r2SCAN gives tetragonal potassium indium aluminum telluride (KInAl₂Te₄) (space group I422, No. 97) an effective mass of electrons of 0.48 m_0.
HSE06 with spin-orbit coupling where it matters predicts that cubic tin sulfide (SnS₂) (space group Fd3̄m, No. 227) has an effective mass of electrons of 0.43 m_0.
r2SCAN, without spin-orbit coupling, over all directions predicts that orthorhombic sodium bismuth oxide (NaBiO₃) (space group Pnma, No. 62) has an effective mass of electrons of 0.72 m_0.
In experiments on GaP (F-43m), the electron mass is 0.25 m_e (n-type, cyclotron mass, B along [100], pulsed-field cyclotron resonance). r2SCAN, without spin-orbit coupling, over all directions predicts that zinc-blende GaP (space group F4̄3m, No. 216) has an effective mass of electrons of 0.34 m_0.
r2SCAN+rVV10, without spin-orbit coupling, over all directions predicts that trigonal Li₂TeCl₆ (space group P3̄1m, No. 162) has an effective mass of electrons of 0.86 m_0.
r2SCAN, without spin-orbit coupling, over all directions gives monoclinic ordered Ga₀.₂₅Al₀.₇₅N (space group Pm, No. 6) an effective mass of electrons of 0.30 m_0.
HSE06 with spin-orbit coupling where it matters, over all directions gives monoclinic Li₄VO₄F (space group P2₁, No. 4) (carriers: both) an effective mass of electrons of 15.41 m_0.
r2SCAN+rVV10, without spin-orbit coupling, over all directions predicts that monoclinic RbTlSiS₃ (space group C2/m, No. 12) has an effective mass of electrons of 1.09 m_0.
HSE06 with spin-orbit coupling where it matters, over all directions predicts that tetragonal silver aluminum telluride (AgAlTe₂) (space group I4̄2d, No. 122) has an effective mass of electrons of 0.15 m_0.
r2SCAN predicts that orthorhombic aluminum niobium oxide (AlNbO₄) (space group Cmmm, No. 65) has an effective mass of electrons of 1.03 m_0.
r2SCAN, over all directions gives monoclinic gallium telluride (Ga₂Te₅) (space group C2/m, No. 12) an effective mass of electrons of 0.75 m_0.
r2SCAN+rVV10, without spin-orbit coupling, over all directions gives orthorhombic AuAsS (space group Pca2₁, No. 29) an effective mass of electrons of 0.40 m_0.